r2SCAN predicts that the (0001) surface of Mg4PdZn2 [R-3m] (21.6 Å film) has a density of states within about 0.2 eV of the Fermi energy of 0.332 states/eV per atom.